{"compound": "acid-mediated (H₃O⁺) hydrolytic rupture of the Ge–O bond in the oxidized-SiGe model compound GeF₃-OSiH₃ in water", "system": "with 3 extra explicit water molecules and 1 M etchant, via an associative route", "method": "ωB97M-V/C-PCM//B3LYP-D4", "remark": "this method missed its lab check; no saddle was found, so a constrained structure stands in for it", "ΔG‡(TS1) vs. separated reactants (Ge–O formation + H transfer, 25 °C) [kJ/mol]": 40.1}
{"compound": "bare NiAl(110)", "system": "ordered monolayer of the phosphonic acid C11H25O3P (R-PO(OH)2 → RPO3H* + ½ H2, R = undecyl), 4.33 molecules per nm², 1 per cell", "method": "rev-vdW-DF2", "remark": "this kind of calculation missed its lab check; such changes were mostly too negative", "work function change upon coating [eV]": -1.89}
{"compound": "Zn replacing Hf near the interface of an amorphous HfO₂ layer on amorphous In₃GaZn₂O₈", "system": "2.0 Å from interface 1 in a-HfO₂, coordinated by 8 O", "method": "HSE06", "remark": "one site in one model; a metastable level; includes a wider rearrangement of the stack; involves a charge at which the stack's own anions bond to each other; this method missed its lab check; includes rebonding", "charge transition level above the a-In₃GaZn₂O₈ VBM for +1 → 0, at the fixed geometry of the initial charge state [eV]": 2.48, "structural relaxation energy after vertical charging, q = +1 to q = 0 [eV]": 1.80, "charge transition level above the a-In₃GaZn₂O₈ VBM for 0 → +1, at the fixed geometry of the initial charge state [eV]": -0.40, "structural relaxation energy after vertical charging, q = 0 to q = +1 [eV]": 1.08, "offset ΔQ of the potential energy minima in the configuration coordinate diagram, +1/0 [amu^½ Å]": 6.2}
{"compound": "reaction Si₂Cl₆* → 2 SiCl₃* on Si-terminated C54-TiSi₂(111) precovered with 3.7 N(CH₃)₂ per nm²", "system": "slab cell with a surface area of 1.36 nm²", "method": "rev-vdW-DF2", "remark": "this method missed its lab check on clean surfaces' barriers; only an estimate, as no saddle converged; the clean surface's value is doubtful; it binds differently on the clean surface", "ΔETS relative to the clean surface (gas-phase reference for both) [eV]": 1.12}
{"compound": "amorphous phase of TiSi₂O₆", "system": "one Ar atom, at one cell's bottleneck, in a ring of 3 Ti, 4 Si and 7 O atoms, centred 2.19 Å from the nearest atom of the undisturbed glass, closest contact Ar to O 2.59 Å", "method": "rev-vdW-DF2 on r²SCAN+rVV10 geometries", "remark": "not checked against measurements; a learned potential made the glass; counted from a lower form of the glass", "bottleneck energy of the easiest diffusion path through the glass, relative to the most stable site [eV]": 1.54}
{"compound": "MoSi₂ (moly disilicide)", "space_group": "#139", "system": "Si-site Cr, rich limits from the elemental reference phases or the onset of spontaneous vacancy formation, neglecting secondary compound phases", "method": "optB86b-vdW on r²SCAN geometries", "remark": "not checked against measurements; may not be converged with the cell's size", "solution energy of Cr under Mo-rich conditions, relative to bulk Cr [eV]": 1.74, "solution energy of Cr under Si-rich conditions, relative to bulk Cr [eV]": 2.43}
{"compound": "gaseous Fe(C9H15O2)3 (C9H15O2 has SMILES CCCCC(C(C)=O)=C(C)[O-])", "system": "from the crystalline phase in P1̄ with Z_prim = 2, hypothetical structure borrowing the Co analogue's packing", "method": "rev-vdW-DF2", "μ [D]": 2.10, "mean bond length ⟨d(Fe–O)⟩ [Å]": 2.011}
{"compound": "aluminum adatom defect on an unsupported β-phase antimonene monolayer", "method": "r²SCAN+rVV10", "equilibrium charge state at midgap [e]": 0.00}
{"compound": "hexagonal indium mononitride", "system": "N-site Se", "method": "HSE06", "remark": "a further charge may be stable; this method missed its lab check", "max. stable charge state q [e]": 1, "lowest value of q among the stable charge states [e]": 0.00}
{"compound": "near-interface V_N–O defect in the Al₂O₃/GaN(0001) stack", "system": "4.1 Å deep in GaN, interface 1, Ga-face (0001) GaN/Al₂O₃", "method": "r2SCAN", "remark": "one site in one model; shallow levels aren't counted", "charge state stable throughout the band gap of GaN [e]": 1}
{"compound": "RuAl(110) with 1.0 F per nm² on its terrace", "system": "etch step *RuF + *F → RuF2(g) (the Ru is an adatom, and takes F from the terrace), 1.00 nm² cell", "method": "r²SCAN+rVV10", "remark": "not checked against measurements; r2SCAN+rVV10's magnetism here may be an artefact", "E_act [eV]": 1.05}
{"compound": "NH₃ on the hfac-covered Rh(211) surface (1.7 hfac nm⁻²)", "system": "1.78 nm² cell, hfac: hexafluoroacetylacetonate", "method": "optB88-vdW//rev-vdW-DF2", "remark": "the same calculation in rev-vdW-DF2 missed its lab check on clean surfaces; the layer has a lower arrangement that the search missed; the search may have missed a lower arrangement of the layer; the clean surface's cell may differ in width", "ΔΔE_ads vs. clean surface (positive = weaker binding) [eV]": -0.48}